the reaction RuCp2* → Ru(cyclo[CCHCHCHCH])(Cp)* + H* on Ru(10-11) was studied in harmonic transition-state theory on optB88-vdW//rev-vdW-DF2 (remark: the same calculation in rev-vdW-DF2 missed its lab check on barriers; an adsorbate's ring lies on the surface, and has nearly left its metal), where its log10 of the site-normalized backward rate constant in s⁻¹ at unit coverages, 300 °C equals -16.1.